With DFT-r2SCAN, we obtain for Zn8S3Se4Te [P3m1] a unit-cell edge length a of 3.971 Å and a unit cell dimension c of 26.02 Å.
Calculations on intermetallic Ti2NbZn3 [P4/mmm, No. 123] with DFT-r2SCAN yield a unit-cell edge length a of 2.836 Å and a unit cell dimension c of 11.49 Å.
With DFT-r2SCAN, we obtain for Li substituting for Zn in Mg5ZnGa2 [P63/mmc] (1 in 6) a unit-cell edge length a of 4.620 Å, a unit cell dimension c of 17.55 Å, a mean dopant–neighbour distance over the 5 closest atoms of 2.589 Å and a change in cell volume per atom of 0.153 %.
Calculations on V substituting for Nb in NbCrN [P4/nmm] (25% V) with DFT-r2SCAN yield a unit-cell edge length a of 2.975 Å, a unit cell dimension c of 7.293 Å, a mean dopant–neighbour distance over the 5 closest atoms of 2.155 Å and a change in cell volume per atom of -3.064 %.
With DFT-r2SCAN, we obtain for intermetallic Ca2MgAu [P4/mmm, No. 123] a unit-cell edge length a of 3.635 Å and a unit cell dimension c of 8.261 Å.
With DFT-r2SCAN, we obtain for the point defect C_N (next to 4 Ti and 2 Zr) in zirconium titanium molybdenum nitride (ZrTi2MoN2) [P2/m, No. 10] (substituted fraction x = 1/8) a unit-cell edge length a of 4.876 Å, a b-axis lattice constant of 3.047 Å, a unit cell dimension c of 10.57 Å, a mean dopant–neighbour distance over the 6 closest atoms of 2.142 Å and a change in cell volume per atom of 0.702 %.
Calculations on manganese zinc carbide (Mn3ZnC2) [P63/mmc, No. 194] with DFT-r2SCAN yield a unit-cell edge length a of 2.892 Å and a unit cell dimension c of 17.35 Å.
With DFT-r2SCAN, we obtain for the point defect Cd_Al (site 1 of 2) in ordered Ga0.25Al0.75As [Pmm2, No. 25] (substituted fraction x = 1/12) a unit-cell edge length a of 4.028 Å, a b-axis lattice constant of 8.059 Å, a unit cell dimension c of 5.701 Å, a mean dopant–neighbour distance over the 4 closest atoms of 2.598 Å and a change in cell volume per atom of 1.220 %.
With DFT-r2SCAN, we obtain for ordered Nb0.5Ta0.5W [Immm, No. 71] a unit-cell edge length a of 3.221 Å, a b-axis lattice constant of 4.576 Å, a unit cell dimension c of 9.097 Å, a ρ_calc of 15.89 g/cm³, a nearest-neighbor distance averaged over all atoms of 2.782 Å and an average nearest-neighbor distance around Ta (CN = 8) of 2.797 Å.
Calculations on In15FeP16 [I-43m] with DFT-HSE06 yield a unit-cell edge length a of 11.75 Å.
Calculations on the point defect Cu_Mn in intermetallic MoMnFeAl [F-43m, No. 216] (substituted fraction x = 1/8) with DFT-r2SCAN yield a unit-cell edge length a of 5.825 Å, a mean dopant–neighbour distance over the 8 closest atoms of 2.540 Å and a change in cell volume per atom of 0.449 %.
Calculations on lanthanum gold zinc arsenide (LaAuZnAs2) [P3m1, No. 156] with DFT-r2SCAN yield a unit-cell edge length a of 4.344 Å, a unit cell dimension c of 6.979 Å, a ρ_calc of 8.022 g/cm³, a nearest-neighbor distance averaged over all atoms of 2.668 Å and a shortest interatomic contact of 2.544 Å.